{"compound": "unpassivated Si(111)-2×2 with adatoms and rest atoms", "system": "etch step SF4(g) → F (on 1 Si) + SF3 (on 1 Si) (SF4 breaking its S-F bond), cell area 1.54 nm²", "method": "r2SCAN+rVV10", "F-S separation at the saddle point (bond broken in the reaction) [Å]": 1.85, "lower bound on the imaginary-mode wavenumber of the transition state [cm^-1]": 196}